crystal	space group	theory	result
Be1 C1 Si1 Th2	P21/m	DFT-r2SCAN	C 2p-band center vs. EF (occupied states) -2.68 eV
As2 La6 P3 Sb1	C2/m	r2SCAN+rVV10	P 3p-band center vs. EF (occupied states) -1.74 eV
BiHfSe	C2/m	r2SCAN+rVV10	Se 4p-band center vs. EF (occupied states) -3.81 eV
ScZrAs2	I41/amd	DFT-r2SCAN	As 4p-band center vs. EF (occupied states) -3.61 eV
C1 Nb2 Se1 Te1	P3m1	r2SCAN+rVV10	Te 5p-band center vs. EF (occupied states) -3.34 eV; number of 4p electrons per selenium atom in filled states 4.3; Se 4p-band center vs. EF (occupied states) -3.27 eV
Ge1 Te3 Y4	Cmmm	r2SCAN+rVV10	Te 5s-band center vs. EF (occupied states) -12.64 eV; number of 5p electrons per tellurium atom in filled states 4.6; Te 5p-band center vs. EF (occupied states) -4.31 eV
As1 S1 Sn2	R-3m	DFT-r2SCAN	As 4p-band center vs. EF (occupied states) -3.14 eV; number of 3p electrons per sulfur atom in filled states 4.5; S 3p-band center vs. EF (occupied states) -3.59 eV
I5 Rb2 Sn1	Cm	r2SCAN+rVV10	I 5p-band center vs. EF (occupied states) -2.31 eV
Ba3LaTe4	Cmmm	r2SCAN+rVV10	Te 5s-band center vs. EF (occupied states) -11.69 eV; number of 5p electrons per tellurium atom in filled states 5.1; Te 5p-band center vs. EF (occupied states) -3.39 eV
Na3CeCr2Se6	C2/m	DFT-r2SCAN	Se 4p-band center vs. EF (occupied states) -3.22 eV
As1 Ca1 Cl1 Yb1	R3m	r2SCAN+rVV10	As 4p-band center vs. EF (occupied states) -2.59 eV; number of 3p electrons per chlorine atom in filled states 5.5; Cl 3p-band center vs. EF (occupied states) -6.92 eV
Br4 In1 V1	C2/m	r2SCAN+U+rVV10	Br 4p-band center vs. EF (occupied states) -4.10 eV
Ag3 Sn1 Te3	R-3	r2SCAN+rVV10	Te 5s-band center vs. EF (occupied states) -11.21 eV; number of 5p electrons per tellurium atom in filled states 4.5; Te 5p-band center vs. EF (occupied states) -2.63 eV
Bi2RhS4	C2/m	DFT-r2SCAN	S 3p-band center vs. EF (occupied states) -4.10 eV
Ba1 Pd1 S3 Y1	Cmcm	DFT-r2SCAN	S 3p-band center vs. EF (occupied states) -2.86 eV
Y6Sn2AsTe3	C2/m	r2SCAN+rVV10	Te 5p-band center vs. EF (occupied states) -4.03 eV
Y5SiTe5	C2/m	r2SCAN+rVV10	Te 5p-band center vs. EF (occupied states) -3.52 eV
Te3 Y1 Zr1	P21/m	r2SCAN+rVV10	Te 5p-band center vs. EF (occupied states) -3.23 eV
Ge2 La6 P1 Se3	C2/m	r2SCAN+rVV10	Ge 4p-band center vs. EF (occupied states) -1.17 eV; number of 3p electrons per phosphorus atom in filled states 3.8; P 3p-band center vs. EF (occupied states) -2.42 eV; number of 4p electrons per selenium atom in filled states 4.5; Se 4p-band center vs. EF (occupied states) -3.86 eV
As3 Ge1 Te3 Y8	R-3m	r2SCAN+rVV10	Te 5p-band center vs. EF (occupied states) -4.13 eV
Y6Ge2PSe3	C2/m	DFT-r2SCAN	P 3p-band center vs. EF (occupied states) -3.17 eV; number of 4p electrons per selenium atom in filled states 4.7; Se 4p-band center vs. EF (occupied states) -4.48 eV
In1 K6 S4	P63mc	r2SCAN+rVV10	S 3p-band center vs. EF (occupied states) -4.18 eV
Au1 Sn1 Te2 Tl1	P2/c	r2SCAN+rVV10	Sn 5s-band center vs. EF (occupied states) -6.78 eV; number of 5p electrons per tin atom in filled states 2.2; Sn 5p-band center vs. EF (occupied states) -3.60 eV; number of 5s electrons per tellurium atom in filled states 1.8; Te 5s-band center vs. EF (occupied states) -11.49 eV; number of 5p electrons per tellurium atom in filled states 4.3
Ba2 Sb1 Se3	Immm	r2SCAN+rVV10	Se 4p-band center vs. EF (occupied states) -2.37 eV
La4 S1 Se2 Sn1	Imma	r2SCAN+rVV10	Sn 5p-band center vs. EF (occupied states) -1.43 eV; number of 4p electrons per selenium atom in filled states 4.5; Se 4p-band center vs. EF (occupied states) -4.18 eV; number of 3p electrons per sulfur atom in filled states 4.6; S 3p-band center vs. EF (occupied states) -4.37 eV
La8SnBi4Te3	R-3m	r2SCAN+rVV10	Sn 5p-band center vs. EF (occupied states) -1.32 eV; number of 6s electrons per bismuth atom in filled states 1.6; Bi 6s-band center vs. EF (occupied states) -10.74 eV; number of 6p electrons per bismuth atom in filled states 3.7; Bi 6p-band center vs. EF (occupied states) -2.21 eV; number of 5s electrons per tellurium atom in filled states 1.6
C1 P1 Ru2 Sm1	Cmcm	DFT-r2SCAN	P 3p-band center vs. EF (occupied states) -5.01 eV
Cu2GaSe3	Imm2	DFT-r2SCAN	Se 4p-band center vs. EF (occupied states) -3.37 eV
Ba2MnAlTe5	Cmc21	r2SCAN+rVV10	Te 5s-band center vs. EF (occupied states) -10.45 eV; number of 5p electrons per tellurium atom in filled states 4.9; Te 5p-band center vs. EF (occupied states) -1.92 eV
Bi1 C1 Sc2 Y1	P4/mmm	DFT-r2SCAN	Bi 6s-band center vs. EF (occupied states) -12.04 eV; number of 6p electrons per bismuth atom in filled states 3.8; Bi 6p-band center vs. EF (occupied states) -3.73 eV
Ag1 Pa1 S3	Pmc21	DFT-r2SCAN	S 3p-band center vs. EF (occupied states) -3.25 eV
Ag2 Na1 S4 U1	I-4m2	DFT-r2SCAN	S 3p-band center vs. EF (occupied states) -3.26 eV